wurtzite magnesium oxide by r2SCAN meta-GGA -> mean lattice thermal conductivity at 300 K 111.4 W/(m K), lattice thermal conductivity across the c axis at 300 K 102.5 W/(m K), lattice thermal conductivity along the c axis at 300 K 129.0 W/(m K), mean lattice thermal conductivity at 300 K with a single isotope of each element 123.8 W/(m K) [measured: MgO (Fm-3m): thermal conductivity = 37.7 W/(m K) (298 K); MgO (cubic, Fm-3m): thermal conductivity = 37.7 W/(m K) (311 K)]